Computed values

Calculations on BaSrZr₂O₆ in Amm2 with HSE06 yield a computed band-gap energy of 4.83 eV.